Simulation summary

Calculations on an O atom (bonded to 1 Ga and 2 Zn; 2.67 Å from the defect) at an O vacancy holding one H (charge -1; as H on metal; the missing O was bonded to 2 In and 1 Zn; nearest metals Zn at 1.7 Å, In at 1.7 Å, In at 2.3 Å, Zn at 3.2 Å and In at 3.3 Å) in low-density a-InGaZnO4 (ρ = 5.53 g/cm³) with r2SCAN (remark: such values missed their lab check; a learned potential made the glass; metals trap two of the electrons, and in HSE06 such forms are almost never as stable as charge +1) yield a ¹⁷O quadrupole coupling C_Q (eQV_zz/h) of 5.02 MHz and an EFG tensor asymmetry of 0.38. With HSE06, we obtain for a N dopant on an O site next to an As dopant on a Si site in α-quartz SiO2 (charge -1, spin 1/2, about C1 symmetry, nucleus: N with 1 Si at 1.64 Å and 1 As at 1.70 Å, part of the defect, 1.7 Å from the atom with the most spin) (remark: this charge is never the stable one) an atomic p spin population ρp (PAW sphere) of 0.071 electrons.